First-principles data

alpha-quartz SiO2 (P3221), interstitial H next to interstitial O, charge -1, C1 symmetry, atom: the defect's O, with 2 Si as neighbours / DFT-r2SCAN / single-atom spring constant k_max along the stiffest direction with all other atoms clamped: 54.5 eV/Å² / second-largest eigenvalue of the single-atom Hessian (all other atoms frozen): 16.4 eV/Å² / on-site force constant along the softest direction (all other atoms fixed): 7.21 eV/Å²
Ag (silver) (Fm-3m) / RPBE on rescaled r2SCAN geometries (remark: not checked against measurements) / bulk ballistic conductance per unit area along [100] at 300 K: 0.822 ×10¹⁵ S/m²
cyclo[CH(SiH2)CHCHCHCH](ads) → cyclo[CH(SiH)CHCHCHCH](ads) + H(ads) over Si-terminated NiSi2 (111) / harmonic transition-state theory on r2SCAN+rVV10//rev-vdW-DF2 (remark: the same calculation in rev-vdW-DF2 missed its lab check on barriers; the saddle has no imaginary mode on a rigid slab; the barrier may be too low, as DFT didn't follow the whole path) / log10 k_fwd (s⁻¹) at 200 °C: 3.0 / log10 k_fwd (s⁻¹) at 300 °C: 4.7 / log10 k_fwd (s⁻¹) at 400 °C: 5.8 / 300 °C reverse rate constant per site at unit coverages, log10(k/s⁻¹): 4.3
pristine W(110), methanethiol adsorbed, surface cell area 1.13 nm², p = 10 Pa / transition-state theory on r2SCAN+rVV10 / log₁₀ of the equilibrium fractional surface coverage of the undissociated molecule at 250 °C, reactions excluded: 0.0
As dangling bond, one As, one Ga and one In backbond, near the Al2O3/In0.5Ga0.5As(001) interface with As-terminated In0.5Ga0.5As, 1.3 Å into the In0.5Ga0.5As from interface 1, the upper As-terminated (001) face of In0.5Ga0.5As against Al2O3, total charge 0, reaction: As-H + H2O → As-OH + H2 / r2SCAN+rVV10 (remark: one path at one site in one model; an end point may not be fully relaxed; more than one step, with one saddle converged; the path dips below its end; not checked against measurements) / E_TS − E_FS: 1.17 eV
clean AlN(11-20) surface, reaction GaCl(g) → GaCl* (adsorption of a growth species), A_cell = 1.07 nm² / r2SCAN+rVV10 / shortest bond from the adsorbed Ga to the surface's N: 2.01 Å / shortest bond from the adsorbed Ga to the surface's Al: 2.65 Å / shortest bond from the adsorbed Cl to the surface's Al: 2.26 Å
CuAl2 (copper dialuminide) (I4/mcm), freestanding 0.71 nm thick membrane with (110) surface orientation, made, 7-atomic-layer slab, both surfaces Al-terminated, unrelaxed spacing of 0.77 Å to the subsurface Cu layer, T = 300 K, transport along [1-1-1] / DFT-r2SCAN (remark: not checked against measurements) / ballistic electrical conductance per unit width with a rigid -0.2 eV shift of the Fermi level: 9.60 G₀/nm / ballistic electrical conductance per unit width with a rigid -0.1 eV shift of the Fermi level: 9.70 G₀/nm / ballistic electrical conductance per unit width with a rigid +0.1 eV shift of the Fermi level: 9.59 G₀/nm / ballistic electrical conductance per unit width with a rigid +0.2 eV shift of the Fermi level: 9.42 G₀/nm
the reaction MoI4(g) + 4/3 NH3(g) → Mo(s) + 2/3 N2(g) + 4 HI(g) / CCSD(T) with measured sublimation enthalpies / ΔH(298 K) of reaction: 0.70 eV
gas-phase reaction GeF4(CO) → GeF4 + CO / r2SCAN-D4//PBE0-D3(BJ) (remark: not checked against measurements; a ligand is only loosely held) / bond dissociation energy at 298 K (as an enthalpy): 6.3 kJ/mol
α-Al2O3 (R-3c), interstitial O, net spin 2 μB at charge +2 and 1 μB at charge +1 / DD-r2SCAN (remark: the same atoms are lower as another defect; the spin is unsure; such values missed their lab check) / classical (Franck-Condon) emission energy for radiative electron capture at charge +2: 7.16 eV / vertical excitation energy from the VBM to the defect level, initial charge state +2: 2.99 eV
H2O* + I* → HI* + OH* on Al3Sc(111) (Al/Sc termination) / harmonic transition-state theory on optB88-vdW//rev-vdW-DF2 (remark: the same calculation in rev-vdW-DF2 missed its lab check on barriers) / log10 of the forward rate constant in s⁻¹ at 200 °C, per site at unit coverages: 2.9 / log10 of the forward rate constant in s⁻¹ at 300 °C, per site at unit coverages: 4.2 / log10 of the forward rate constant in s⁻¹ at 400 °C, per site at unit coverages: 5.2 / 300 °C reverse rate constant per site at unit coverages, log10(k/s⁻¹): 9.2
polar orthorhombic ZrO2 (space group Pca2_1) with 6.25% of the cations replaced by La and 3.12% by W, σ = 0, Zr29La2WO64 SQS (one configuration), monodomain, direction 1 = longest axis, direction 3 = +P defined from the fluorite structure / r2SCAN+rVV10 (remark: not checked against measurements) / stress-form piezoelectric constant (e33): -1.99 C m⁻² / stress-form piezoelectric constant (e31): -2.24 C m⁻² / stress-form piezoelectric constant (e32): -1.99 C m⁻² / stress-form piezoelectric constant (e15): -0.30 C m⁻² / stress-form piezoelectric constant (e24): 0.71 C m⁻²
NiSi (nickel monosilicide) (Pnma), freestanding 3.06 nm thick membrane with (001) surface orientation, made, 44 atomic layers, Si termination top and bottom, bulk-truncated d_12(Si–Ni) = 0.59 Å / PBEsol on rescaled r2SCAN geometries (remark: a slightly lower magnetic state may exist) / Fermi-level DOS per atom: 0.333 states/(eV atom)
amorphous multicomponent oxide with In, Ga and Zn cations in a mole ratio of 3:1:1, O atom (bonded to 2 In and 1 Ga at 1.84 to 2.10 Å), non-defective cell, melt-quench realization 1 / HSE06 on r2SCAN geometries (remark: such values missed their lab check; a learned potential made the glass) / ¹⁷O quadrupole coupling constant (C_Q): 5.78 MHz
boron–rubidium neutral-atom pair in isolation, for the lowest-energy unrestricted determinant found / scalar-relativistic CCSD(T) (remark: unlike r2SCAN's) / excess of α over β electrons at an interatomic distance of 0.125 Å: 2 / excess of α over β electrons at an interatomic distance of 0.15 Å: 2 / excess of α over β electrons at an interatomic distance of 0.2 Å: 0.00 / excess of α over β electrons at an interatomic distance of 0.25 Å: 0.00
antipolar orthorhombic (Pbca) HfO2 with Be on 6.25% of the cation sites and compensating vacancies on 3.12% of the O sites, stress-free, one quasi-random Hf30Be2O62 cell / r2SCAN+rVV10 / effective coordination number of Be: 3.0 / mean bond distance of Be to its bonded neighbours: 1.571 Å / effective coordination number of Hf: 6.6 / mean bond distance of Hf to its bonded neighbours: 2.124 Å / effective coordination number of O: 3.1 / mean bond distance of O to its bonded neighbours: 2.070 Å